Within HSE06, an As dangling bond (backed by one Al, one Ga and one In) near the interface of Al₂O₃ on As-terminated In₀.₅Ga₀.₅As(001) (1.1 Å into the In0.5Ga0.5As from interface 1, the upper As-terminated (001) face of In0.5Ga0.5As against Al2O3, total charge 0, reaction: among the atoms of As• + HF, a step that breaks F-H and forms As-H) (remark: one path at one site in one model; a more direct path may be much lower; not checked against measurements) is found to have an ETS relative to neutral DB + HF(g) of 0.33 eV.
a Si dangling bond (backed by three O) near the interface of SiO2 on Si(001) (model 2) (2.6 Å into the amorphous SiO2 from interface 1, total charge 0, reaction: Si• + HF → Si-F + H) was studied in RPBE (remark: one path at one site in one model; the released atom ends up bonded, not free; not checked against measurements), where its ETS relative to neutral DB + HF(g) equals 0.83 eV and its reaction energy at infinite separation of reactants and products equals -0.62 eV.
A Si dangling bond (backed by two Si and one Ge, a model of the Pb1 centre) near the interface of SiO2 on Si0.75Ge0.25(001) strained to Si (1.0 Å into the Si0.75Ge0.25 from interface 1, total charge 0, reaction: Si• + HF → Si-F + H) was studied in r²SCAN (remark: one path at one site in one model; a route with other bond changes is lower; an end point may not be fully relaxed; more than one step, with one saddle converged; not checked against measurements), where its ETS relative to neutral DB + HF(g) equals 1.54 eV.
Within r²SCAN, a Si dangling bond (backed by three Si, a centre of the Pb family) near the interface of Si(001)/Si₄O₅N₂ system (0.9 Å into the Si from interface 1, total charge 0, reaction: Si• + HF → Si-F + H) (remark: one path at one site in one model; a route with other bond changes is lower; the released atom ends up bonded, not free; not checked against measurements) is found to have an ETS relative to neutral DB + HF(g) of 1.13 eV.